Compound & Space group & System & experiment & Method & Remark & Result \\
\hline
MoPd$_9$Ag$_2$ & No. 123 & copper atom occupying a palladium lattice site (Cu$_{\mathrm{Pd}}$) (site 1 of 4), 1/18 substitution & - & r2SCAN+rVV10 & - & N(E) within ~0.4 eV of E$_F$ 0.880 states/eV per atom \\
HfMoPt$_4$Si$_6$ & No. 6 & neutral silicon vacancy defect (Vac$_{\mathrm{Si}}$) (next to 2 Hf, 4 Pt and 2 Si), 24 atoms per supercell & - & PBEsol+DMFT & - & largest long-lived d-shell local moment in the paramagnetic state 0.028 μB; maximum equal-time d-shell moment 1.697 μB \\
InP & No. 136 & (100) surface plane, d$_{slab}$ = 17.9 Å & InP (F-43m): electron affinity = 4.3 eV ((100) face, cleaned and annealed surface, UV photoemission) & HSE12s & - & CBM depth below vacuum 3.95 eV \\
MnFePdNi & No. 156 & platinum atom occupying a nickel lattice site (Pt$_{\mathrm{Ni}}$), 11.1% Pt-doped & - & r²SCAN & doubtful & cell spin magnetic moment 65.87 μB \\
TiPt2Cu & I4/mmm & (100) surface, 3.9 Å film & - & MACE-MPA-0 (machine-learned potential) & - & γ$_{surf}$ 1.88 J m⁻² \\
YScPt & No. 157 & titanium atom occupying an yttrium lattice site (Ti$_{\mathrm{Y}}$), 1/9 substitution & - & OFR2 & doubtful: it includes the strain energy of another functional's geometry & substitutional energy 1.18 eV \\
Ta$_3$Nb$_2$TiC$_6$ & No. 1 & neutral tantalum vacancy defect (Vac$_{\mathrm{Ta}}$) (site 2 of 3), 24-atom cell, chemical potentials of the pure elements & - & SevenNet-l3i5 (machine-learned potential) & - & ΔE$_f$ 4.66 eV \\
La4Cu2O & I4/mmm & (100) surface, 12.3 Å film & - & r²SCAN & - & calculated band gap E$_g$ 0.00 eV \\
CoPt$_3$ & No. 166 & (11-20) surface plane, d$_{slab}$ = 6.8 Å & - & r²SCAN & - & average nearest-neighbour interatomic distance 2.547 Å; geometric slab thickness excluding atomic radii 5.280 Å; minimum distance between any two atoms 2.394 Å \\
MnPd$_9$Ag$_2$ & No. 123 & copper atom occupying a palladium lattice site (Cu$_{\mathrm{Pd}}$) (site 1 of 4), 1/18 substitution & - & PET-OMat-S (machine-learned potential) & - & substitutional energy -0.06 eV \\
ordered Ta$_{0.5}$Nb$_{0.5}$C & No. 129 & titanium atom occupying a niobium lattice site (Ti$_{\mathrm{Nb}}$), 1/8 substitution & - & PBEsol & - & N(E) within ~0.4 eV of E$_F$ 0.334 states/eV per atom \\
ZnIn$_7$ & No. 225 & magnesium atom occupying a zinc lattice site (Mg$_{\mathrm{Zn}}$), 1/4 substitution & - & PBEsol & - & substitutional energy -0.71 eV \\
ZrCoGe & Pnma & (010) surface, 5.8 Å film & - & PBEsol & - & γ$_{surf}$ 2.29 J m⁻² \\
CoNiCu2 & P2/m & Zn substituting for Cu (next to 2 Co, 6 Cu and 4 Ni), 6.25% Zn & - & PBEsol & - & unit-cell parameter a 4.303 Å; b-axis lattice constant 2.456 Å; cell length c 4.366 Å; doped-site bond distance d$_{avg}$, averaged over the 12 nearest neighbours 2.496 Å; per-atom volume change ΔV/V$_0$ 0.326 % \\
Zr$_4$GaPN$_2$ & No. 187 & neutral native phosphorus interstitial (P$_{\mathrm{i}}$), 32-atom cell, chemical potentials of the pure elements & - & r²SCAN & doubtful: a reported test of magnetic order or of stability may not show what is said of it & ΔE$_f$ -0.52 eV \\
Ti2In5 & P4/mbm & Zr substituting for Ti, 12.5% Zr & - & r²SCAN & - & N(E) within ~0.4 eV of E$_F$ 0.619 states/eV per atom \\
YMnPt$_6$ & No. 123 & iron atom occupying a platinum lattice site (Fe$_{\mathrm{Pt}}$) (next to 8 Pt and 4 Y), 1/24 substitution & - & PBEsol+DMFT & - & largest long-lived d-shell local moment in the paramagnetic state 4.071 μB; maximum equal-time d-shell moment 4.160 μB \\
ordered Hf$_{0.75}$Zr$_{0.25}$TiMnRu & No. 215 & - & - & r²SCAN & doubtful & net magnetic moment μ 0.17 μB per atom \\
HfVW2O10 & Cm & - & - & HSE12 & - & net magnetic moment μ 0.07 μB per atom \\
A15 Ta$_3$Sn & - & calcium atom occupying a tin lattice site (Ca$_{\mathrm{Sn}}$), 1/8 substitution & - & r²SCAN & - & substitutional energy 3.81 eV \\
CoAl & No. 156 & (11-20) surface plane, d$_{slab}$ = 5.3 Å & - & PBEsol & - & work function 4.31 eV \\
HfZr$_4$NbN$_6$ & No. 156 & hydrogen atom occupying a nitrogen lattice site (H$_{\mathrm{N}}$) (site 6 of 6), 1/18 substitution & - & PBEsol & - & N(E) within ~0.4 eV of E$_F$ 0.323 states/eV per atom \\
Hf5Pt3 & P63/mcm & neutral Hf vacancy (8-fold site), 32-atom cell & - & r²SCAN & - & N(E) within ~0.4 eV of E$_F$ 0.743 states/eV per atom \\
RuIr$_3$ & No. 194 & cobalt atom occupying an iridium lattice site (Co$_{\mathrm{Ir}}$), 1/18 substitution & - & PBEsol & - & substitutional energy 0.08 eV \\
Cs2PtH4 & P42/mnm & (100) surface, 9.1 Å film & - & r²SCAN & - & VBM depth below vacuum 4.39 eV \\
NbIrNiZn & I-4m2 & Al substituting for Ni, 1 in 8 & - & PBEsol & - & substitutional energy 0.19 eV \\
Mo$_2$VO$_6$ & No. 136 & - & - & BEEF-vdW & - & net magnetic moment μ 0.17 μB per atom \\
BaH4O2Br2 & C2/c & (001) surface, 15.2 Å film & - & HSE12s & - & calculated E$_g$ (direct) 5.681 eV \\
Ni$_4$PdGa$_3$ & No. 123 & - & - & WC & - & calculated band gap E$_g$ 0.00 eV \\
TiCuAl$_4$ & No. 139 & - & - & PBEsol+DMFT & - & largest long-lived d-shell local moment in the paramagnetic state 0.389 μB; maximum equal-time d-shell moment 1.701 μB \\
5H-CaAlSi & No. 187 & cadmium atom occupying a calcium lattice site (Cd$_{\mathrm{Ca}}$) (site 3 of 3), 1/15 substitution & - & PBEsol & - & N(E) within ~0.4 eV of E$_F$ 0.337 states/eV per atom \\
Ru$_2$Ir$_2$Co$_5$Pt & No. 12 & - & - & PBEsol & - & calculated band gap E$_g$ 0.00 eV \\